[r²SCAN-D4//ωB97X-D3(BJ)] protolytic elimination of H₂ from SiH₂I₂ + H₂O₂ to form SiHI₂OOH in the gas phase: enthalpy change from reactants to products at 298 K = -87.2 kJ mol⁻¹
[transition-state theory on RPBE//r²SCAN+rVV10] a-SiO₂ slab carrying 1.4 free OH per nm² of surface, etch step (*O)3SiF + HF(g) → (*O)2SiF2 + *OH (HF breaking the Si-O back bond, with a neighbouring group of the surface as the proton's relay), 1.45 nm² slab cell, reaction at the Si with starting bonds of 1.58 Å to F and 1.63, 1.63 and 1.65 Å to O, of which the 1.63 Å one is cleaved (remark: r2SCAN+rVV10 missed its lab check on barriers; one patch of a glass that a learned potential made; one site of one small amorphous model; other bonds change too; the surface is metastable, as it has a lower form): log10(k/s⁻¹) for barrier crossing from the adsorbed state at 25 °C = -18.8, log10(k/s⁻¹) for barrier crossing from the adsorbed state at 250 °C = -5.0
[PBEsol on r²SCAN geometries] Ta5N6 (P63/mcm), W on Ta's site, the lowest of the inequivalent sites (remark: not checked against measurements): defect formation energy of dissolved W, chemical potentials fixed by bulk W and bulk Ta = 2.16 eV
[HSE06] Pca2₁ HfO₂ with 6.25% Tb on cation sites, compensated by vacancies on 1.56% of O sites, zero external stress, random alloy modelled by one Hf₃₀Tb₂O₆₃ SQS (remark: not checked against measurements): cell parameter a = 5.264 Å, lattice constant b = 5.053 Å, unit-cell edge c = 5.093 Å
[r²SCAN with HSE06 band edges] tungstic oxide (WO₃) (P2₁/c), Br replacing O, 4e Wyckoff site, 2 W neighbours, mean distance 1.97 Å (remark: a charge may not be stable; the host's gap is unsure; this method missed its lab check): transition level (3+/+) above E_v = 1.36 eV, transition level (3+/+) below E_c = 1.74 eV
[r²SCAN+rVV10] AlN(101̄0) with one OH on each top Al and one H on each top N, after 4.3 OH per nm² are replaced by Br, 0.93 nm² surface cell (remark: the starting surface has a lower form): N_broken (back bonds, per cell) = 0
[r2SCAN] amorphous InGaZnO_x (In/Ga/Zn molar ratio 1/1/2), O atom (neighbours Ga at 1.87 Å (which has 4 O), Zn at 1.95 Å (4 O), In at 2.11 Å (3 O); 3.5 Å from the defect) at an O vacancy holding one H (charge 0; as H on metal; the missing O was bonded to 1 In, 1 Ga and 2 Zn; nearest metals In at 1.6 Å, Zn at 2.3 Å, Zn at 2.4 Å, Ga at 2.4 Å and Ga at 3.5 Å) (remark: a learned potential made the glass; this form is never the stable one in HSE06): s-channel spin population in the atom's projector augmented-wave sphere = 0.007 electrons, on-site p spin magnetisation within the PAW radius = 0.068 electrons
[r²SCAN-D4//ωB97X-D3(BJ)] the product complex of the gas-phase ligand exchange TaH2(CH3)Cl2 + BH3 → TaH3Cl2 + BH2CH3, singlet (remark: not checked against measurements): enthalpy change from the free reactants at 298 K = -210.8 kJ mol⁻¹
[r²SCAN+rVV10] Si(110), with one H on each top Si atom, etch step (*Si)(*SiH)2SiH + H2O(g) + H2O(g) → (*SiH)2SiH(OH) + *SiH + H2O(g) (H2O breaking the Si-Si back bond, with a second H2O as the proton's relay), 1.25 nm² cell (remark: its k-points omit Γ, so the gap may be too wide): position of the slab's highest filled level prior to reaction, with the vacuum level set to zero = -5.31 eV, energy of the lowest unoccupied state of the initial slab, referenced to vacuum = -3.23 eV, slab HOMO energy vs. vacuum after reaction, with any gas-phase product removed = -5.11 eV, lowest unoccupied eigenvalue of the reacted slab, referenced to the vacuum level, with no gas-phase products present = -3.00 eV
[HISS] interstitial-type F defect near the boundary of non-crystalline Al₂O₃ on non-crystalline InGaZnO₄, a-InGaZnO₄, 6.3 Å from interface 2, bonding 2 In (charge +1) / 2 In + 1 Zn (charge -1) (remark: one site in one model; shallow levels aren't counted; includes a wider rearrangement of the stack; the defect moves or rebonds away from this site; its depth differs with its charge): q(E_F = E_VBM), a-InGaZnO₄ = 1 e, equilibrium defect charge in the n-type limit, E_F = E_C of amorphous InGaZnO₄ = -1 e
[r²SCAN+rVV10] a free-standing (110) film of 6 cation layers cut from rutile (P42/mnm) TiO2, 2×1 cell, bare, doped with 1 Hf for Ti per 38 Å² cell, dopants in the outermost cation layer (remark: not checked against measurements; the k-mesh can miss a band edge): ionization energy of the surface near the dopants = 7.85 eV, IP (far surface) = 7.64 eV, depth of the conduction band minimum below the vacuum level of the face near the dopants = 5.49 eV, electron affinity χ on the far side of the film = 5.27 eV, theoretical band gap (counting any surface states) = 2.4 eV
[B2GP-PLYP-D3(BJ)//ωB97X-D3(BJ)] gas-phase dissociative ionization e⁻ + SiF3(hmds) → SiF2(hmds)⁺ (rearranged) + F + 2 e⁻, hmds: bis(trimethylsilyl)amido (remark: not checked against measurements): thermochemical threshold E_th(0 K) = 12.33 eV
[r²SCAN+rVV10] hydroxylated wurtzite ZnO(0001), with 5.6 bridging OH per nm², surface O atom (bonded to H and 2 Zn; accepting an H bond from O; 0.2 Å above the adsorbate-free surface's top heavy atom) beside the adsorbed product of the step O-H* + InMe2(dmp) → O-InMe(dmp)* + CH4 (dmp = 3-dimethylaminopropyl), coverage 0.92 per nm² (remark: the slab has an unscreened polarization field; the product may have lower forms): length of the O–H bond = 0.96 Å, O-Zn bond length (min) = 2.07 Å, largest bond length d(O–Zn) = 2.08 Å, r(H···A) as hydrogen-bond acceptor from O–H = 2.05 Å
[r2SCAN] amorphous ternary oxide containing indium and zinc in a mole ratio of 5 to 1, Zn atom (bonded to 4 O at 1.95 to 2.02 Å), defect-free, melt-quenched sample 5 (remark: such values missed their lab check; a learned potential made the glass): nuclear quadrupole coupling constant C_Q of ⁶⁷Zn = 26.2 MHz, asymmetry η_Q of the quadrupole coupling tensor = 0.53
[HISS] a Si dangling bond (backed by two Si and one O) near the interface of HfO2/SiO2 on Si(001), 0.5 Å into the Si from interface 4, the lower (001) face of Si against SiO2, total charge 0, reaction: Si• + H2 → Si-H + H (remark: one path at one site in one model; the same calculation in HSE06 missed its lab check): total-energy change from separated reactants to separated products = 0.82 eV
[RPBE ΔSCF on r²SCAN+rVV10 geometries] adsorbate-free Ta (110) facet, C atom (bonded to 3 H and C; one of 2 alike) of intact adsorbed acetylacetone (enol), areal coverage of 0.81 per square nanometer (remark: not checked against measurements): core-level C 1s binding-energy shift (relative to C bonded to 3 H and C in gaseous Hacac, a mean over 2 such atoms, after adding the adsorbate-free surface's work function) = -1.30 eV